Simulation summary

PBE predicts that tetragonal AlCo$_4$Sc$_3$ (space group I4/mmm) has a calculated density of 5.81 g/cm^3, a signed distance to the hull of all other phases (positive above) of 28 meV per atom, a cohesive energy per atom of 4.89 eV/atom and a total DOS at the Fermi energy of 0.36 per eV per atom.
r²SCAN gives orthorhombic Si$_3$N$_4$ (space group Pbam) a calculated density of 3.02 g/cm^3, a signed distance to the hull of all other phases (positive above) of 43 meV per atom and a cohesive energy per atom of 5.98 eV/atom. In experiments on Si3N4 (amorphous), the density is 3.1 g/cm³. In experiments on Si3N4 (α, P31c), the cohesive energy is 5.9124 eV per atom.
r2SCAN+U predicts that orthorhombic FeNiCs$_2$O$_4$ (space group Cmc2$_1$) has a calculated density of 4.77 g/cm^3 and a signed distance to the hull of all other phases (positive above) of 32 meV per atom.
r2SCAN+U predicts that monoclinic CoKF$_4$ (space group C2/m) has a calculated density of 3.13 g/cm^3.
PBE predicts that SrLaScO4 (space group Aem2) has a calculated density of 5.31 g/cm^3, a signed distance to the hull of all other phases (positive above) of 15 meV per atom and a cohesive energy per atom of 6.48 eV/atom.
r2SCAN+U gives orthorhombic Fe$_2$Ba$_2$O$_5$ (space group Pbam) a calculated density of 5.99 g/cm^3.
r2SCAN+U gives orthorhombic Sc$_3$Co$_2$F$_{15}$ (space group Pmm2) a calculated density of 2.80 g/cm^3 and a signed distance to the hull of all other phases (positive above) of 25 meV per atom.
r2SCAN+U+rVV10 gives tetragonal Fe$_2$CaSrO$_4$ (space group I4/mmm) a calculated density of 4.84 g/cm^3 and a signed distance to the hull of all other phases (positive above) of 48 meV per atom.